Calculated properties

With HSE06, we obtain for VMgO$_2$ [R$\bar{3}$m, no. 166] an energy of formation of -2.65 eV per atom. With r2SCAN, we obtain for Ni$_3$YGe$_2$ [P6/mmm, no. 191] an energy of formation of -0.53 eV per atom. With PBE0, we obtain for pyrochlore yttrium pyrogermanate an energy of formation of -2.72 eV per atom. Calculations on AlGeTe [R-3m] with r2SCAN yield an energy of formation of -0.35 eV per atom. With r2SCAN+U, we obtain for NiGeO$_2$ [P2$_1$/c, no. 14] an energy of formation of -1.16 eV per atom. With r2SCAN, we obtain for Hf$_{16}$Sc$_7$YN$_{16}$ [Fmmm, no. 69] (spin-paired calculation) an energy of formation of -1.58 eV per atom. Calculations on Ga$_5$Ba$_5$Sb [P$\bar{6}$m2, no. 187] with r2SCAN yield an energy of formation of -0.70 eV per atom. Calculations on Al$_5$Se$_8$ [F$\bar{4}$3m, no. 216] with r2SCAN+rVV10 yield an energy of formation of -0.89 eV per atom. With r2SCAN, we obtain for Mn$_4$NdCa$_3$O$_{12}$ [Pm, no. 6] an energy of formation of -2.72 eV per atom. Calculations on BeAl2SiN4 [I-42m] with r2SCAN yield an energy of formation of -1.47 eV per atom. With r2SCAN, we obtain for Ir$_2$Ho$_2$Si [Immm, no. 71] an energy of formation of -1.05 eV per atom. With r2SCAN, we obtain for rock salt tantalum carbide [Fm$\bar{3}$m, no. 225] (spin-paired calculation) an energy of formation of -0.68 eV per atom. Experimentally, TaC (Fm-3m) has a formation enthalpy of -0.7467 eV/atom (298 K).